Computed values

Ba₄Cd₂BiAs₃ [Cm, #8] was studied in r²SCAN, where its formation energy equals -1.10 eV atom⁻¹.
VNi2Si2 [I4/mmm] was studied in GGA-PBEsol, where its formation energy equals -0.45 eV atom⁻¹.
VRu₃ [P6₃/mmc, #194] was studied in optB88-vdW, where its formation energy equals -0.13 eV atom⁻¹.
Sc₄PAsSb₂ [P2/m, #10] was studied in BEEF-vdW, where its formation energy equals -1.13 eV atom⁻¹.
Within MS2, Nb₂B₃ [Imm2, #44] is found to have a formation energy of -0.52 eV atom⁻¹.
Within PET-OMat-S+D3(BJ) (machine-learned potential), In2GaAlSb4 [P-4m2] is found to have a formation energy of -0.04 eV atom⁻¹.
chalcopyrite MgSiN2 [I-42d] was studied in MS0, where its formation energy equals -1.24 eV atom⁻¹.
Within MACE-MPA-0 (machine-learned potential), Mg₄ZrSnO₈ [P2/m, #10] is found to have a formation energy of -2.71 eV atom⁻¹.
Within PET-OMat-S (machine-learned potential), MoRh3Ga2 [P4/mmm] is found to have a formation energy of -0.48 eV atom⁻¹.
SrBi₂O₆ [P-31m, #162] was studied in r²SCAN, where its formation energy equals -1.49 eV atom⁻¹.
Lu₆P₃TeSe₂ [C2/m, #12] was studied in r2SCAN+D3(BJ), where its formation energy equals -1.85 eV atom⁻¹.
Within GGA-PBEsol, Zr4CN3 [Cmmm] is found to have a formation energy of -1.74 eV atom⁻¹.
Ru2Pt [P-6m2] was studied in HSE, where its formation energy equals 0.07 eV atom⁻¹.
Within optB88-vdW, Y₂SiSe [R-3m, #166] is found to have a formation energy of -1.41 eV atom⁻¹.
In₅PSb₄ [R3m, #160] was studied in PET-OMAD-S (machine-learned potential), where its formation energy equals -0.07 eV atom⁻¹.
HgF2 [Fm-3m] was studied in RPA@r2SCAN, where its formation energy equals -1.49 eV atom⁻¹. As measured, it has a formation enthalpy of -405 kJ/mol (298 K).
Within SevenNet-0 (machine-learned potential), K2AuCuSe2 [C2/m] is found to have a formation energy of -0.74 eV atom⁻¹.
AcAg₂BSe₃S [P1, #1] was studied in AM05 (remark: doubtful: it includes the strain energy of another functional's geometry), where its formation energy equals -0.73 eV atom⁻¹.
Mg₂Sc₆O [Fm-3m, #225] was studied in MS1, where its formation energy equals -0.66 eV atom⁻¹.
delta-Pd₂Al₃ was studied in LAK, where its formation energy equals -0.68 eV atom⁻¹.
SrLaPd₂Sb₂ [P-3m1, #164] was studied in r²SCAN, where its formation energy equals -1.16 eV atom⁻¹.
Within HSE, Sr₃InO [Pm-3m, #221] is found to have a formation energy of -1.32 eV atom⁻¹.
Mg₂Zn₂S₃Te [Amm2, #38] was studied in MS-PBEl, where its formation energy equals -0.94 eV atom⁻¹.
YNbO₄ [Cmmm, #65] was studied in RPA@r2SCAN, where its formation energy equals -3.22 eV atom⁻¹.
CsLiPdH₂ [I4mm, #107] was studied in GGA-PBEsol, where its formation energy equals -0.21 eV atom⁻¹.
Within HSE, Mg₆Pd₂Ga [P-3m1, #164] is found to have a formation energy of -0.42 eV atom⁻¹.
CaPdAg₄ [F-43m, #216] was studied in OFR2, where its formation energy equals -0.17 eV atom⁻¹.
Within HSE, Cd₄BeSeTe₄ [R3m, #160] is found to have a formation energy of -0.55 eV atom⁻¹.
W₂RuN [P-6m2, #187] was studied in PET-OMat-S (machine-learned potential), where its formation energy equals -0.10 eV atom⁻¹.
Within r2SCAN-L, ZrMoN [P4/nmm, #129] is found to have a formation energy of -1.24 eV atom⁻¹.
Within GGA-PBEsol, Sr₂Ir₃Au [R-3m, #166] is found to have a formation energy of -0.28 eV atom⁻¹.
Cu2InBS4 [I-4] was studied in PBEsol+D3 (remark: doubtful: it includes the strain energy of another functional's geometry), where its formation energy equals -0.52 eV atom⁻¹.